Computed values

## Y3Au2Zn in No. 123
PET-OMAD-S (machine-learned potential) results
bulk modulus: 77 GPa

## CaInN, (100)-oriented slab, about 11 Å thick, orientation given in the ordered crystal's axes, with silver in place of the outermost indium
HSE06 results
calculated band gap: 0.00 eV

## PdSnSe3 in No. 12, Ga_Pd center, 1 out of 6
LDA results
remark: doubtful: it includes the strain energy of another functional's geometry
substitution energy: 0.03 eV

## V3W5 in No. 229
AM05 results
calculated band gap: 0.00 eV

## Sc2ZnO4 in Fd-3m, Ga substituting for Sc, 1 in 8
r2SCAN results
calculated widest gap near the Fermi level: 3.776 eV
calculated gap between filled and empty levels: 3.776 eV

## MgZr9In2 in No. 123, Al_Mg center, 1 out of 4
r2SCAN results
lattice constant a: 4.464 Å
lattice constant c: 13.37 Å
mean distance from the doped site to its 12 nearest neighbours: 3.108 Å
change in volume per atom: -0.607 %

## (010)-oriented Sr2Bi2O2Te3 surface in No. 12, 8.5-Å-thick slab
HISS+SOC results
electron affinity: 3.29 eV

## Pb4S2SeTe in R-3m, (10-10) surface, 3.7 Å film
r2SCAN results
surface energy: 0.43 J/m2